Formula & Functional & Remark & Interfacial work of separation [J m⁻²] \\
\hline
YSb(100)/Zn$_{2}$SnO$_{4}$(001) [spinel (100)] & r²SCAN+rVV10 & this method failed a lab check: work of separation & 1.18 \\